Computed values

Within r²SCAN+rVV10, monoclinic P4O7 (tetraphosphorus heptaoxide) (No. 14) is found to have a hole polaron level depth (ε_pol − E_VBM) of 1.78 eV and a stabilisation energy of the self-trapped hole relative to the delocalised hole of 0.602 eV. Mn2Ni (I4/mmm) was studied in DFT-r2SCAN, where its current spin polarization P (majority minus minority) equals 0.00 %, its min. plasma freq. over all directions equals 4.57 eV, its largest principal value of the plasma frequency tensor equals 5.21 eV, its resistivity × mean free path (ρλ) equals 9.4 10⁻¹⁶ Ω m², its ρλ along the best axis equals 9.3 10⁻¹⁶ Ω m² and its product of bulk resistivity and mean free path along the least favourable axis equals 9.8 10⁻¹⁶ Ω m².